Calculated properties

[r2SCANh] Mg1 O4 Zn3 in Cm, no. 8: E_f = -1.97 eV/atom
[r2SCAN] Co5 Fe2 Ge1 in Pbam, no. 55: largest atomic magnetic moment = 3.01 Bohr magnetons, magnetization = 1.76 T, magnitude of the spin polarisation P at the Fermi energy = 47 %, FM stabilisation energy against the most favourable competing order = 146 meV per magnetic atom
[evGW0 from r2SCAN] Hg1 S3 Zn2 in Cc, no. 9: minimum vertical QP gap in eigenvalue-only self-consistent GW with fixed W (evGW0) = 2.44 eV
[r2SCAN] B4 Be2 Hf3(40-1) surface in C2/m, no. 12: specific surface energy = 2.90 J m⁻²
[r2SCAN] Cu1 Ga1 Mg2 S4 in I-42m, no. 121: vertical energy gap from the conduction band edge to the next band up = 0.70 eV, minimum energy spacing between the highest and second-highest valence bands near the band edge = 0.01 eV, hole effective mass in the lightest direction = 3.45 m_e, largest principal effective mass of holes = 4.38 m_e, splitting between the spin-up and spin-down valence band maxima = 0.00 eV, energy separation to the next band at the valence band maximum = 0.09 eV
[RPBE] In1 Pd1 Zn1(101) surface in Pnma, no. 62 (remark: relaxed again to a volume 10% larger than its try's): H adsorption energy (RPBE) = 0.24 eV, ΔE_ads(OH) at the RPBE level = 0.03 eV, difference in adsorption energy (H minus OH) calculated with the RPBE functional = 0.21 eV
[HSE06] Ca5UN5 in C2/m: calculated electronic band gap = 1.00 eV
[RPBE] Cu17Sn2 in R-3m, (10-11) surface (remark: relaxed again to a volume 9% larger than its try's): H adsorption energy (RPBE) = -0.16 eV, O adsorption energy (RPBE) = 0.74 eV, DFT-RPBE ΔΔE_ads(H − O) = -0.91 eV
[G0W0 from r2SCAN] O5 Sr3 Ti1 in I4/mcm, no. 140, start: r²SCAN: smallest direct quasiparticle gap from G0W0 on top of r2SCAN = 5.58 eV, difference between the direct and fundamental band gaps (G0W0 from r2SCAN) = 0.04 eV
[r2SCAN] Cu1 Hf6 N4(01-12) surface in P-3m1, no. 164: specific surface energy = 1.92 J m⁻²
[r2SCAN] In1 Pt2 Sc1(211) surface in Fm-3m, no. 225 (remark: perhaps lowered by a distortion): specific surface energy = 1.27 J m⁻²
[r2SCAN] Cs1 In3 O5 in Pnma, no. 62: ρ = 6.56 g/cm^3, decomposition energy ΔE_d (compound minus competing phases) = -23 meV per atom, cohesive energy = 4.25 eV/atom
[r2SCAN] Ba3 O9 Sb2 Sr1(2-10) surface in P-1, no. 2: specific surface energy = 1.01 J m⁻²
[r2SCAN] Ag8 In3 in P21/m, no. 11: E_f = -0.05 eV/atom
[r2SCAN+rVV10] Ca2 N2 Ti1 in P-3m1, no. 164: ρ = 3.34 g/cm^3, decomposition energy ΔE_d (compound minus competing phases) = 119 meV per atom, cohesive energy = 5.05 eV/atom, N(E_F) = 0.37 per eV per atom
[RPBE] Ta5Ga2C3 in R-3m, (01-12) surface: O adsorption energy (RPBE) = -1.355 eV